DFT results

Compound; Space group; Case; Theory; Result
Rh2Ni; Pmmn; (010) surface, 9.2 Å film; HSE03; "density of electronic states g(E) within roughly 0.2 eV on either side of the Fermi level 0.586 states/eV per atom; electron spin polarization in an energy window around EF -47.30 %; largest atomic spin magnetic moment 1.393 μ_B"
trigonal intermetallic IrCo₄Pt(112̄0) surface; P3̄m1; 7.8 Å thick film; PBEsol; "⟨dNN⟩ 2.395 Å; extent of the slab's atomic coordinates along the surface normal 6.697 Å; min. internuclear distance 2.299 Å"